clean (11-20) surface of GaN, reaction In (adatom) + Ga (top layer) → In (top layer) + Ga (adatom) (an adatom's exchange into the top layer), 1.14 nm² surface cell
functional: HSE06-D3(BJ)//r²SCAN+rVV10
remark: not checked against measurements
reaction energy (negative = exothermic): 1.34 eV

zinc-blende GaAs (F-43m), interstitial N, charge -1, no free-carrier scattering, 1e20 defects/cm³
functional: r²SCAN + T-matrix and Boltzmann transport
remark: this method missed its lab check on dopants that give free carriers; the defect's scattering is probably a little low; rough, as an atom is too loosely held to be harmonic
phonon thermal conductivity at room temperature with mean free paths limited to 20 nm by boundary scattering: 5.27 W/m·K
phonon thermal conductivity at room temperature with mean free paths limited to 100 nm by boundary scattering: 9.32 W/m·K
phonon thermal conductivity at room temperature with mean free paths limited to 1000 nm by boundary scattering: 13.4 W/m·K